Simulation summary

Calculations on S_i in NiCo7Si16 (Fm-3m) with DFT (r2SCAN) (remark: with one Co atom pushed out of its site) yield an excess volume of the cell with one added S atom over the pristine cell of 18.2 Å3. Calculations on S_i in Hf4CO (P21/c) with DFT (r2SCAN) yield an excess volume of the cell with one added S atom over the pristine cell of 12.2 Å3 and a change in total magnetic moment of the cell on adding one S atom of 0.00 μB. With DFT (r2SCAN), we obtain for S_i in TiGeSi (C2/c) an excess volume of the cell with one added S atom over the pristine cell of 21.7 Å3 and a change in total magnetic moment of the cell on adding one S atom of 0.00 μB. Calculations on interstitial S in Cu3Si (P63/mmc) with DFT (r2SCAN) yield an excess volume of the cell with one added S atom over the pristine cell of 27.7 Å3 and a change in total magnetic moment of the cell on adding one S atom of 0.00 μB.